Calculated properties

According to transition-state theory on r2SCAN+rVV10, the etch step (*CH2)SiF2(CH3) + HF(g) + H2O(g) → *CH3 + H2O(g) + SiF3(CH3)(g) (HF breaking the last Si-C back bond, with H2O as the proton's relay) on OH-covered SiO<sub>2</sub> (101) surface (α-cristobalite model) with 4.9 (Si-O)3Si-OH groups per nm² (surface area of 1.63 nm² per cell) (remark: this method missed its lab check on barriers) has a log10(k/s⁻¹) from the adsorbed state at 25 °C of -18.4, a log10(k/s⁻¹) from the adsorbed state at 250 °C of -5.4 and a log10(k/s⁻¹) from the adsorbed state at 600 °C of 1.5.